| compound | theory | remark | electron injection barrier [eV] | hole injection barrier [eV] | observed |
|---|---|---|---|---|---|
| Yb3Si5/aluminum antimonide (001) | r2SCAN with HSE06 band edges | this method failed a lab check: a barrier's change between two contacts on one III–V crystal; this method failed a lab check: a barrier's change between two nitrides or other such compounds on Si or Ge | 0.664 | 0.907 | - |
| Os on Si(111) | r2SCAN with HSE06 band edges | - | 0.557 | 0.562 | Os on Si: Schottky barrier for electrons = 0.7 eV (300 K, n-type, highest reported value) |